DFT results

DFT (r2SCAN) predicts that BeGa2GeN4 (I-4) (temperature: 300) has a lattice contribution to the c-axis thermal conductivity at 300 K from Boltzmann transport theory at the r2SCAN level of 71.39 W/(m·K) and a κ_L(isotopically pure)/κ_L(natural) − 1 (r2SCAN, 300 K) of 14.2 %.
DFT (r2SCAN) predicts that TaOsP (Pnma) has an E_form of -0.62 eV atom⁻¹.